Simulation summary

Formula & Space group & Case & Functional & Calculated smallest direct gap [eV] \\
\hline
Tl2SeI4 (101) & I4/mmm & slab thickness = 17.6 Å & HISS & 2.530 \\
Cs3Au2Br & P4/mmm & (101) surface, 8.0 Å film & DFT (r2SCAN) & 1.694 \\
Pb3SnO6 (11-20) & R-3 & slab thickness = 5.9 Å & hybrid DFT (HSE06) & 2.589 \\
CdSnGe2O6 (001) & C2/c & slab thickness = 7.9 Å & HISS & 2.866 \\
Cu2HgSiS3Se (010) & Cm & slab thickness = 15.5 Å & MS0 & 0.896 \\
BaCa3Se4 & P4/mmm & (110) surface, 6.1 Å film & DFT-PBEsol & 1.950 \\
BaPdCl4 & Pbcn & - & hybrid DFT (HSE06) & 3.105 \\
Ca2Hf3O8 (110) & C2/m & slab thickness = 16.4 Å & DFT (r2SCAN) & 4.452 \\